* hydroxylated monoclinic HfO2(001), with 7.6 bridging OH per nm², then modified (OH replaced by F: 5.7 per nm²), recoil ejection of Hf from the surface, kick along the outward normal to the Hf atom, which has 4 Hf-O and 2 Hf-F bonds to the surface and lies 1.16 Å below the highest atom, 1.06 nm² cell at 0 K, one trajectory after a recoil of 21.52 eV, the departing fragment being the kicked atoms with any ligands that hung on them, less any that have broken away: r2SCAN molecular dynamics (remark: may be off, as the trajectory didn't conserve energy well) F_restore on the departing fragment, t = 11.8 fs 6.92 eV/Å, F_restore on the departing fragment, t = 22.3 fs 5.93 eV/Å, F_restore on the departing fragment, t = 35.8 fs 5.68 eV/Å, F_restore on the departing fragment, t = 49.3 fs 4.55 eV/Å, F_restore on the departing fragment, t = 65.8 fs 7.17 eV/Å, F_restore on the departing fragment, t = 85.3 fs 4.63 eV/Å